{"formula": "argutite (germanium oxide)", "case": "cadmium dopant on a germanium site", "xc": "DFT-r2SCAN", "minimum Cd–O interatomic distance in charge state 0 [Å]": 2.04, "magnitude of the Cd displacement from its lattice site for defect charge 0 [Å]": 0.00, "minimum Cd–O interatomic distance in charge state -1 [Å]": 2.06, "magnitude of the Cd displacement from its lattice site for defect charge -1 [Å]": 0.00, "minimum Cd–O interatomic distance in charge state -2 [Å]": 2.09, "magnitude of the Cd displacement from its lattice site for defect charge -2 [Å]": 0.01}
{"formula": "zinc-blende GaP", "sg": "F-43m", "case": "Hg on Ga's site, charge 0, spin 1/2, about Cs symmetry, nucleus: P with 4 Ga at 2.35 to 2.37 Å, 3.76 Å from the atom with the most spin", "xc": "DFT-HSE06", "remark": "probably depends on the cell's size; sensitive to the k-mesh; the isotropic part lacks core polarization", "³¹P HFC A_xx (principal value of smallest magnitude) [MHz]": -0.97, "³¹P principal hyperfine coupling constant (intermediate in magnitude) [MHz]": -0.98, "largest-magnitude principal value of the ³¹P hyperfine tensor [MHz]": 38.1}
{"formula": "anatase (titanium(IV) oxide)", "case": "cobalt dopant on a titanium site, charge +2, spin 3/2, about C1 symmetry, nucleus: O with 1 Co at 1.83 Å and 2 Ti at 2.16 to 2.32 Å, 1.83 Å from the atom with the most spin", "xc": "r²SCAN on HSE06 geometries", "remark": "a lower, rearranged state exists; in a test radical the isotropic part was over 25% off the all-electron value", "isotropic part of the ¹⁷O hyperfine tensor [MHz]": -32.5, "electron–nuclear dipolar coupling constant T for ¹⁷O (A∥ = A_iso + 2T) [MHz]": -37.9}
{"formula": "nickel monosilicide", "sg": "Pnma, orthorhombic", "case": "vanadium dopant on a nickel site", "xc": "DFT-r2SCAN", "remark": "not checked against measurements", "solution energy of V relative to bulk V and bulk Ni [eV]": 1.19}